DFT results

compound  symmetry  system  theory  remark  result
Ni2ScSi2  #139  -  HSE06  not checked against measurements  product ρλ of resistivity and mean free path (constant mean free path, along a) 11.8 ×10⁻¹⁶ Ω m²; product ρλ of resistivity and mean free path (constant mean free path, along c) 6.24 ×10⁻¹⁶ Ω m²; product ρλ of resistivity and mean free path (constant mean free path, averaged over directions) 9.12 ×10⁻¹⁶ Ω m²
Sn3Pd  #64  structure optimized with r2SCAN, axes chosen so that a > c > b  PBEsol  -  product ρλ of resistivity and mean free path (constant mean free path, along a) 17.0 ×10⁻¹⁶ Ω m²; product ρλ of resistivity and mean free path (constant mean free path, along b) 18.1 ×10⁻¹⁶ Ω m²; product ρλ of resistivity and mean free path (constant mean free path, along c) 18.9 ×10⁻¹⁶ Ω m²; product ρλ of resistivity and mean free path (constant mean free path, from the conductivity's mean over directions) 18.0 ×10⁻¹⁶ Ω m²
mitrofanovite Pt3Te4  R-3m  r2SCAN structure  r2SCAN+SOC  without dispersion, so weakly bound layers or chains may lie too far apart  product ρλ of resistivity and mean free path (constant mean free path, along a) 17.3 ×10⁻¹⁶ Ω m²; product ρλ of resistivity and mean free path (constant mean free path, along c) 58.7 ×10⁻¹⁶ Ω m²; product ρλ of resistivity and mean free path (constant mean free path, from the conductivity's mean over directions) 22.6 ×10⁻¹⁶ Ω m²
Rh6LaGe4  #187  r2SCAN lattice parameters and atomic positions  r2SCAN+SOC  -  product ρλ of resistivity and mean free path (constant mean free path, along a) 25.6 ×10⁻¹⁶ Ω m²; product ρλ of resistivity and mean free path (constant mean free path, along c) 17.9 ×10⁻¹⁶ Ω m²; product ρλ of resistivity and mean free path (constant mean free path, from the conductivity's mean over directions) 22.3 ×10⁻¹⁶ Ω m²
δ-Ga  R-3m  r2SCAN structure  LAK  -  product ρλ of resistivity and mean free path (constant mean free path, along a) 12.5 ×10⁻¹⁶ Ω m²; product ρλ of resistivity and mean free path (constant mean free path, along c) 10.2 ×10⁻¹⁶ Ω m²; product ρλ of resistivity and mean free path (constant mean free path, from the conductivity's mean over directions) 11.6 ×10⁻¹⁶ Ω m²
Au4Sc  #87  r2SCAN lattice parameters and atomic positions  r2SCAN  -  product ρλ of resistivity and mean free path (constant mean free path, along a) 16.6 ×10⁻¹⁶ Ω m²; product ρλ of resistivity and mean free path (constant mean free path, along c) 16.8 ×10⁻¹⁶ Ω m²; product ρλ of resistivity and mean free path (constant mean free path, from the conductivity's mean over directions) 16.7 ×10⁻¹⁶ Ω m²
RhNbSi  #62  geometry optimized at the r²SCAN level, axis convention b < a < c  r2SCAN+SOC  -  product ρλ of resistivity and mean free path (constant mean free path, along a) 58.1 ×10⁻¹⁶ Ω m²; product ρλ of resistivity and mean free path (constant mean free path, along b) 42.8 ×10⁻¹⁶ Ω m²; product ρλ of resistivity and mean free path (constant mean free path, along c) 57.8 ×10⁻¹⁶ Ω m²; product ρλ of resistivity and mean free path (constant mean free path, from the conductivity's mean over directions) 51.9 ×10⁻¹⁶ Ω m²
Pd2As  P-62m  r2SCAN structure  r2SCAN  -  product ρλ of resistivity and mean free path (constant mean free path, along a) 14.0 ×10⁻¹⁶ Ω m²; product ρλ of resistivity and mean free path (constant mean free path, along c) 15.9 ×10⁻¹⁶ Ω m²; product ρλ of resistivity and mean free path (constant mean free path, from the conductivity's mean over directions) 14.6 ×10⁻¹⁶ Ω m²